Simulation summary

Ga4Hf3Zn4 in Immm, #71, (121) surface plane by DFT (r2SCAN) -> E_surf 1.13 J m⁻²
CaNiSi in P4/nmm, (001) surface, no spin by DFT (r2SCAN) -> E_surf 0.50 J m⁻²
Al3SiCN3 in Pm, (001) surface by DFT (r2SCAN) (remark: may be polar) -> E_surf 2.32 J m⁻²
Y16TaMo15O48 in P-1, (01-1) surface by r²SCAN+U -> E_surf 1.45 J m⁻²
ordered HgSe0.5S0.5 in P-4m2, #115, (001) surface plane by r²SCAN+rVV10 -> E_surf 0.28 J m⁻²
Ru2ScTa in Fm-3m, #225, (211) surface plane by r²SCAN+rVV10 -> E_surf 3.11 J m⁻²
HfMg8Pd40Sb7 in I4/mmm, #139, (112) surface plane by DFT (r2SCAN) -> E_surf 1.41 J m⁻²
SSbSc2 in Pnma, #62, (102) surface plane by DFT (r2SCAN) -> E_surf 0.95 J m⁻²
Ir2Pd in P-3m1, #164, (01-12) surface plane by DFT (r2SCAN) -> E_surf 2.36 J m⁻²
MgZr2Ga2 in P4/mbm, (110) surface by DFT (r2SCAN) -> E_surf 1.91 J m⁻²
chalcopyrite CdSb2Sn, (213) surface plane by r²SCAN+rVV10 -> E_surf 0.61 J m⁻²
InPd2Ti in Fm-3m, #225, (110) surface plane by DFT (r2SCAN) -> E_surf 1.41 J m⁻²